Formula	Symmetry	Functional	Photomask dense-line image contrast [%]	Mask-induced best-focus difference between two pitches [nm]
GeIrTe	P213	Meep, on r2SCAN	93.3	8.0
barium ruthenium boride BaRu4B4	#86	Meep, on r2SCAN	95.4	7.7
rhenium iron boride ReFeB	#62	Meep, on r2SCAN	94.9	6.6
Co-Pt-Al compound Co3PtAl4	#123	Meep, on r2SCAN	97.6	5.6